| Formula | Space group | Method | Result |
|---|---|---|---|
| FeNiGaAl | Pmmm | DFT-r2SCAN | net magnetic moment μ 0.00 μB per atom |
| RbLaZnSe₃ | Cmcm | r2SCAN+rVV10 | minimum zinc–selenium bond distance d_min 2.43 Å; minimum lanthanum–selenium bond distance d_min 2.99 Å; minimum rubidium–selenium bond distance d_min 3.46 Å |
| SmMn6Ge6 | P6/mmm | DFT-r2SCAN | average QTAIM charge of Sm 1.43 e; average QTAIM charge of Mn 0.27 e; average QTAIM charge of Ge -0.51 e |
| SmZn₃P₃ | P6₃/mmc | DFT-r2SCAN | ab-plane hole mass 0.36 m0; c-axis hole effective mass 0.71 m0 |
| La₂Pt₆Al | P-3m1 | DFT-r2SCAN | incompressibility 152 GPa |
| SnAs₄Se₇ | P-3m1 | r2SCAN+rVV10 | average volume per atom 23.6 Å^3/atom |
| ReCl₅ | P2₁/c | r2SCAN+rVV10 | electronic DOS at the Fermi energy 0.49 per eV per atom |
| BiAuO₃ | Pbcm | DFT-r2SCAN | O 2p orbital occupancy per atom 5.0; centroid of the occupied O 2p PDOS (E_VBM = 0) -3.78 eV |
| LaCu₄ | I-4m2 | DFT-r2SCAN | average QTAIM charge of La 1.45 e; average QTAIM charge of Cu -0.36 e |
| V₅O₁₂ | C2 | r2SCAN+U | average QTAIM charge of V 2.32 e; average QTAIM charge of O -0.96 e |
| Sr₅Pd₂Au₂ | Cmce | DFT-r2SCAN | shortest Pd–Pd distance 2.79 Å; minimum strontium–gold bond distance d_min 3.21 Å |
| Li₄Gd₃Si₄ | Immm | DFT-r2SCAN | partial DOS of Gd 5d states at E_F per eV and Gd atom 0.28; partial DOS of Gd 4f states at E_F per eV and Gd atom 0.023; partial DOS of Si 3p states at E_F per eV and Si atom 0.28 |